First-principles data

When CaO2 (Immm) (-2.25% biaxial strain in the (100) plane, other dimensions held) is calculated with DSH, the calculated direct gap Eg,dir is 6.975 eV. When tetragonal Al2Ni3PdTi2 (#115) is calculated with AM05, the formation energy per atom is -0.65 eV atom⁻¹. We ran TM on Pt4SiP (R-3m) and found that its volume is 15.3 Å³ per atom. We ran PBEsol+D3 on rhombohedral ordered Cd0.8Mg0.2S0.8Se0.2 (#160) (under biaxial strain of +0.8% in the (11-20) plane) and found that its volume is 24.4 Å³ per atom. We ran DFT (PBEsol) on β-Bi2O11Ti4 (remark: without LO-TO splitting) and found that its top zone-centre optical mode is 882 cm⁻¹. When trigonal ordered ZrS0.5Se0.5Te (#156) is calculated with HSE06+D3(BJ) (remark: without LO-TO splitting), the top zone-centre optical mode is 307 cm⁻¹. We ran DFT (PBEsol) on orthorhombic ordered Mo0.5W0.5O3 (#35) (remark: doubtful) and found that its conduction-band effective mass is 0.40 mₑ. We ran DFT (PBEsol) on tetragonal BaCu2S4Si (#121) and found that its compression modulus is 68 GPa. We ran DFT (r2SCAN) on monoclinic ordered Cd0.4Zn0.6O (#8) (uniaxially strained by +2.4% along [100]) and found that its lowest optical-branch frequency at the BZ center (negative for an imaginary mode) is 58.89 cm⁻¹. When Pb3STe2 (P-3m1) is calculated with LC-ωPBE, the calculated direct gap Eg,dir is 4.257 eV. When rhombohedral Pb3S2Se3Sn2 (#160) is calculated with LC-ωPBE, the calculated band gap is 4.11 eV. When monoclinic SbScSe3 (#11) is calculated with r2SCAN+D3(BJ), the calculated band gap is 0.80 eV. When InGaAsSb (Pmm2) is calculated with revTPSS, the volume is 28.7 Å³ per atom. We ran PET-OMat-S (machine-learned potential) on LaAuAlSi2 (I4mm) (remark: without LO-TO splitting) and found that its top zone-centre optical mode is 350 cm⁻¹. When trigonal ordered Sc0.5Al0.5N (#156) is calculated with WC, the calculated direct gap Eg,dir is 3.027 eV. We ran DFT (r2SCAN) on rhombohedral Cu5Ge (#155) and found that its basal-plane resistivity due to electron-phonon scattering at 300 K is 9.454 μΩ cm, its c-axis ρe-ph at 300 K is 8.512 μΩ cm, its electron-phonon mass enhancement parameter λ is 0.324 and its mean free path le of conduction electrons at 300 K is 12.79 nm.